## GeSi2N4 [P21/m], (010)-oriented surface, 7.5 Å film
LDA results
electron affinity χ: 5.2 eV